Computed values

[r2SCAN+rVV10] InGaS3(010) slab (space group Cmc2_1): surface energy σ = 0.1 J m-2
[r2SCAN] FeCo4 (space group I4/m) (remark: the crystal is unstable): negative of the reaction energy (−ΔE_r) with solid S = 1.18 eV per S atom